monoclinic Mg38GeO40 (Pm, no. 6), elements: metals | HSE06 hybrid DFT | lowest energy change on exchanging the positions of two dissimilar atoms 0.17 eV
orthorhombic SrCuInS3 (strontium copper indium sulfide) (Cmcm, no. 63), elements: metals | r²SCAN+rVV10 | lowest energy change on exchanging the positions of two dissimilar atoms 1.13 eV
cubic intermetallic ScCo4Bi (F-43m, no. 216), elements: metals | r2SCAN meta-GGA | lowest energy change on exchanging the positions of two dissimilar atoms 0.90 eV
hexagonal InRe3N6 (indium rhenium nitride) (P6322, no. 182), elements: metals | r2SCAN meta-GGA | lowest energy change on exchanging the positions of two dissimilar atoms 6.63 eV
ZrAlSi (Cmcm), elements: metals | r2SCAN meta-GGA | lowest energy change on exchanging the positions of two dissimilar atoms -0.03 eV
hexagonal Ac2AgPO2 (P63/mmc, no. 194), elements: metals | r2SCAN meta-GGA (remark: another defect is cheaper) | lowest energy change on exchanging the positions of two dissimilar atoms 6.29 eV
BaTm2Se4 (Pnma) | r²SCAN+rVV10 | lowest energy change on exchanging the positions of two dissimilar atoms 2.50 eV
C15 YCo2, elements: metals | r2SCAN meta-GGA | lowest energy change on exchanging the positions of two dissimilar atoms 2.17 eV
rhombohedral Mg5TeSe3S (R3m, no. 160), elements: metals | HSE06+D3 | lowest energy change on exchanging the positions of two dissimilar atoms 7.51 eV
rhombohedral intermetallic ThMg2Ni9 (R-3m, no. 166), elements: metals | r2SCAN meta-GGA | lowest energy change on exchanging the positions of two dissimilar atoms 1.01 eV
Heusler Co2VAl, elements: metals | r2SCAN meta-GGA | lowest energy change on exchanging the positions of two dissimilar atoms 1.02 eV
orthorhombic NaScSnO4 (sodium scandium tin oxide) (Pmc21, no. 26), elements: metals | DFT-LDA | lowest energy change on exchanging the positions of two dissimilar atoms 0.10 eV
orthorhombic Ba2InBi2F (barium indium bismuth fluoride) (P212121, no. 19), elements: metals | r²SCAN+rVV10 | lowest energy change on exchanging the positions of two dissimilar atoms 2.22 eV
L21 Co2TiGe, elements: metals | r2SCAN meta-GGA | lowest energy change on exchanging the positions of two dissimilar atoms 2.73 eV
cubic Mo3Zn2N (molybdenum zinc nitride) (P4132, no. 213) | r2SCAN meta-GGA | lowest energy change on exchanging the positions of two dissimilar atoms 0.96 eV
orthorhombic zirconium monosilicide (ZrSi) (Pnma, no. 62) | r2SCAN meta-GGA | lowest energy change on exchanging the positions of two dissimilar atoms 5.53 eV
KNbTe2 (P63/mmc), elements: metals | r²SCAN+rVV10 | lowest energy change on exchanging the positions of two dissimilar atoms 4.11 eV
orthorhombic titanium monoaluminide (TiAl) (Pmma, no. 51) | r2SCAN meta-GGA | lowest energy change on exchanging the positions of two dissimilar atoms 1.01 eV
triclinic Cr2Ti2O7 (chromium titanium oxide) (P-1, no. 2) | r²SCAN+U | lowest energy change on exchanging the positions of two dissimilar atoms -0.06 eV
V2SiC (P63/mmc) | r2SCAN meta-GGA | lowest energy change on exchanging the positions of two dissimilar atoms 3.42 eV
Mg5TeSe4 (R3m), elements: metals | HSE06+D3 | lowest energy change on exchanging the positions of two dissimilar atoms 7.44 eV
orthorhombic intermetallic Y3Ir3Sn (Cmcm, no. 63), elements: metals | r2SCAN meta-GGA | lowest energy change on exchanging the positions of two dissimilar atoms 0.63 eV
tetragonal intermetallic FeCo4Al3 (P4/mmm, no. 123) | r2SCAN meta-GGA | lowest energy change on exchanging the positions of two dissimilar atoms 0.15 eV
cubic Sm4Ru7Ge6 (samarium ruthenium germanide) (Im-3m, no. 229), elements: metals | r2SCAN meta-GGA | lowest energy change on exchanging the positions of two dissimilar atoms 1.43 eV
cubic Fe2Al3Si (iron aluminum silicide) (Fd-3m, no. 227) | r2SCAN meta-GGA | lowest energy change on exchanging the positions of two dissimilar atoms 0.98 eV
cubic intermetallic Co2TaGa (Fm-3m, no. 225), elements: metals | r2SCAN meta-GGA | lowest energy change on exchanging the positions of two dissimilar atoms 2.09 eV
monoclinic Tb2MoSi2 (terbium molybdenum silicide) (C2/m, no. 12), elements: metals | r2SCAN meta-GGA | lowest energy change on exchanging the positions of two dissimilar atoms 1.91 eV
cubic intermetallic Mn2HfAl (Fm-3m, no. 225), elements: metals | r2SCAN meta-GGA | lowest energy change on exchanging the positions of two dissimilar atoms 0.28 eV
tetragonal Mn2Co4AlAs (manganese cobalt aluminum arsenide) (I41/amd, no. 141), elements: metals | r2SCAN meta-GGA | lowest energy change on exchanging the positions of two dissimilar atoms 0.25 eV
tetragonal Ta2FeCo5B2 (tantalum iron cobalt boride) (P4/mbm, no. 127), elements: metals | r2SCAN meta-GGA | lowest energy change on exchanging the positions of two dissimilar atoms 0.95 eV
tetragonal scandium monosilicide (ScSi) (I41/amd, no. 141), elements: metals | r2SCAN meta-GGA (remark: another defect is cheaper) | lowest energy change on exchanging the positions of two dissimilar atoms 4.67 eV
cubic Mg6GeO8 (Fm-3m, no. 225), elements: metals | HSE06 hybrid DFT | lowest energy change on exchanging the positions of two dissimilar atoms 2.34 eV